Calculated properties

[HSE06] SrZnSbH (space group P3m1): formation energy = -0.70 eV/atom
[WC] AuSbO4 (space group I-4) (remark: doubtful: it includes the strain energy of another functional's geometry): formation energy = -0.57 eV/atom
[HSE06] Ag2AuTlTiS4 (space group P-42m): formation energy = -0.63 eV/atom
[PBEsol] CuAuAgIn (space group I-4m2): formation energy = -0.07 eV/atom
[WC] TaGe2 (tantalum digermanide) (space group P4/nmm): formation energy = -0.20 eV/atom
[SevenNet-l3i5 (machine-learned potential)] CdY2SiO6 (space group R-3): formation energy = -2.69 eV/atom
[PBEsol] HfLiZn (space group P-6m2): formation energy = 0.03 eV/atom
[r2SCAN+rVV10] Sr4Zr3PbO12 (space group Im-3m): formation energy = -3.18 eV/atom